{"compound": "a-InGaZnO₄ (low density, 5.24 g/cc)", "system": "O atom (bonded to 3 Ga; 3.93 Å from the defect) at interstitial H (charge -1; as H on metal; nearest metals Zn at 1.7 Å, Zn at 1.8 Å, Ga at 3.3 Å, In at 3.5 Å and In at 3.6 Å)", "method": "HSE06 on r²SCAN geometries", "remark": "such values missed their lab check; a learned potential made the glass; usually not the lowest form at this charge; includes a lasting rearrangement of the glass", "¹⁷O quadrupolar coupling constant C_Q [MHz]": 5.38}